DFT results

* Sr3PtN2S2 (No. 6): r²SCAN cell volume per atom 24 Å³ per atom
* Co7Pt (Fmm2): r²SCAN cell volume per atom 11 Å³ per atom
* lanthanum magnesium indium arsenide (LaMg3InAs4) (No. 111): r²SCAN+rVV10 cell volume per atom 28 Å³ per atom
* gold vanadium oxide (AuV3O6) (No. 14): r²SCAN+U cell volume per atom 11 Å³ per atom
* chromium silicide (CrSi3) (No. 2): r²SCAN cell volume per atom 14 Å³ per atom
* Pd3SnO5 (P2/m): r²SCAN+rVV10 cell volume per atom 12 Å³ per atom
* C20H18O2N4 (No. 12): HSE06+D3 cell volume per atom 10 Å³ per atom
* Sr3AuPO2 (P3m1): r²SCAN cell volume per atom 22 Å³ per atom
* cesium bismuth copper sulfide (Cs3Bi2CuS5) (No. 13): r²SCANh cell volume per atom 32 Å³ per atom
* LaY2P3 (P63/mcm): r²SCAN+rVV10 cell volume per atom 25 Å³ per atom
* LiBa2BrO6 (No. 164): r²SCAN cell volume per atom 14 Å³ per atom
* potassium lanthanum nickel nitride (KLaNiN2) (No. 62): r²SCAN cell volume per atom 19 Å³ per atom